tetragonal Rh₅Sc₄Zn in P4/mmm by DFT-r2SCAN => states at the Fermi level per eV per atom of its element (Sc 3d) 0.22, states at the Fermi level per eV per atom of its element (Rh 4d) 0.15, states at the Fermi level per eV per atom of its element (Zn 3d) 0.007
rhombohedral SSc₂Sn in R3m by DFT-r2SCAN => nearest neighbours (Sc–S) 2.53 Å, nearest neighbours (Sc–Sn) 3.05 Å